crystal  symmetry  case  theory  remark  result
hydroxylated monoclinic HfO2(-111), with 2.3 terminal OH and 2.3 bridging OH per nm²  -  C atom (in C4H12NSi; bonded to 3 H and C; one of 2 alike) of the adsorbed product of the step O-H* + SiH2(NEt2)2 → O-SiH2(NEt2)* + HNEt2, coverage 0.76 per nm²  PBEsol ΔSCF on r2SCAN+rVV10 geometries  its lab check passed, but had no case like this; the product may have lower forms  C 1s binding energy (referenced to the vacuum level of the adsorbate-free surface, calibrated to one measured line) 289.76 eV
amorphous silicon oxycarbide with 9% C and no H (modelled as Si42C10O64)  -  reaction Si-O + HBr → Si-Br + H-O of one molecule with one Si-O bond, at one 1.65 Å bond picked for a low transition state, with the attacked Si bonded to 3 O and 1 C, and the leaving O to 2 Si at an angle of 92° to the bond  rev-vdW-DF2 on r2SCAN+rVV10 geometries  barely checked against measurements; the glass is a bond-switching model; probably about 0.2 eV too low, to judge by coupled cluster on molecules; the highest of 2 saddles  barrier height ΔE‡ relative to the infinitely separated molecule and glass -0.01 eV; barrier height from the molecule's lowest-energy configuration adjacent to the bond 0.49 eV
surface step H<sub>2</sub>O* + O* → 2 OH* on the Ir(211) surface at a preadsorbed O coverage of 9.1 nm⁻²  -  1.09 nm² surface supercell  RPBE//rev-vdW-DF2  not checked against measurements; the layer rearranges into a higher form than its reference, and a lower one may exist; the layer has a lower arrangement that the search missed; the search may have missed a lower arrangement of the layer  energy change of the surface reaction, each species adsorbed on its own -0.02 eV
Al1 N2 Ti1  I4<sub>1</sub>/amd  Fe dopant on a N site, ordered phase of the alloy  r²SCAN  not checked against measurements  solution energy of Fe relative to bulk Fe and N<sub>2</sub> 8.75 eV
AlSb (F-43m) with O on 1.56% of the Sb sites (2.7×10²⁰ cm⁻³)  -  periodic array of neutral dopants, at the undoped r2SCAN+rVV10 lattice, site symmetry 3m, no spin-orbit coupling  LAK on r2SCAN geometries  not checked against measurements  electron–dopant coupling strength (RMS matrix element × cell volume, Δk = 1.02 Å⁻¹, 0.02 eV from the CB edge) 100 eV Å³
alpha-quartz silica  -  C dopant on a Si site paired with a Hf dopant on a Si site, charge +1, spin 1/2, about C1 symmetry, nucleus: Si with 4 O at 1.59 to 1.68 Å, 1.68 Å from the atom with the most spin  PBEsol on HSE06 geometries  -  site spin magnetisation (Voronoi-cell integration) -0.009 electrons
dissociation of aqueous [Zn(C<sub>2</sub>H<sub>6</sub>O<sub>7</sub>P<sub>2</sub>)(H<sub>2</sub>O)<sub>4</sub>] into H⁺ and [Zn(C<sub>2</sub>H<sub>5</sub>O<sub>7</sub>P<sub>2</sub>)(H<sub>2</sub>O)<sub>4</sub>]⁻  -  ligand, in any protonation state: 1-hydroxyethane-1,1-diphosphonate  LC-ωPBE-D3(BJ)/SMD//B3LYP-D4 with no outer waters and a literature proton hydration energy  the same calculation in ωB97M-V/SMD missed its lab check; the method's mean absolute error on like measurements is 4.1 log units  acid ionization constant (pK_a) at 25 °C 7.3
Ga<sub>2</sub>O<sub>3</sub> with an amorphous structure  -  O atom (bonded to 3 Ga at 1.83 to 2.09 Å), non-defective cell, melt-quench realization 8  r²SCAN  such values missed their lab check; a learned potential made the glass  ¹⁷O quadrupole coupling constant (C_Q) 5.94 MHz; asymmetry parameter of the nuclear quadrupole interaction 0.31
the aqueous cleavage of the Si-H bond of SiH(NH2)2-H (a cluster model of hydrogen-rich nitride or polysilazane) by OH⁻  -  3 further explicit waters, etchant at 1 mol/L, associative path  PBE0-D3(BJ)/SMD//B3LYP-D4  this method missed its lab check  Gibbs free energy barrier at 25 °C (largest rise from the reactants or any preceding minimum) 55.6 kJ mol⁻¹; log10 of the per-bond transition state theory rate in s⁻¹ at 25 °C in 1 M etchant 3.1
the reaction CH3CH(CH3)OH* → CH3CH(CH2)OH* + H* on Rh(111) precovered with 1.9 (Cp) per nm²  -  1.57 nm² cell  rev-vdW-DF2  this method missed its lab check on clean surfaces' barriers; the clean surface's cell may differ in width  change in apparent activation energy relative to the clean surface, both measured from the gas phase 0.17 eV
ClF3 adsorbed on bare In0.5Ga0.5As(110)  -  coverage 0.69 per nm², intact  rev-vdW-DF2//r2SCAN+rVV10  the same calculation in r2SCAN+rVV10 missed its lab check; partly dissociated, with a bond stretched by over 18%; the alloy is an ordered stand-in; at best metastable, as a reacted form is lower in r2SCAN+rVV10  adsorption energy E<sub>ads</sub> (negative = exothermic) -1.58 eV
3C-SiC  F-43m  B on C's site next to B on Si's site, 3C polytype, charge +1, spin 1/2, about Cs symmetry, nucleus: C with 4 Si at 1.87 to 1.89 Å, 3.1 Å from the atom with the most spin, mean of 2 alike  r2SCAN on HSE06 geometries  probably depends on the cell's size  site spin magnetisation (Voronoi-cell integration) 0.022 electrons